PBE run on trigonal CdZn5O6 [P3m1, trigonal], Cu substituting for Zn (site 2 of 5), 1 out of 15 (remark: doubtful) finished: substitutional energy = 2.58 eV
SevenNet-l3i5 (machine-learned potential) run on orthorhombic SrPbGeO4 [P212121, orthorhombic], N substituting for O (site 1 of 4), 1 out of 16 finished: substitutional energy = 4.65 eV
PBE run on trigonal HfSn2S5Se [P3m1, trigonal], Te substituting for Se, 1 out of 4 (remark: doubtful: it includes the strain energy of another functional's geometry) finished: substitutional energy = 0.70 eV
PBEsol run on tetragonal Li2TiSiO5 (lithium titanium silicate) [P4/nmm, tetragonal], Bi substituting for Ti, 1 out of 4 (remark: doubtful) finished: substitutional energy = 7.75 eV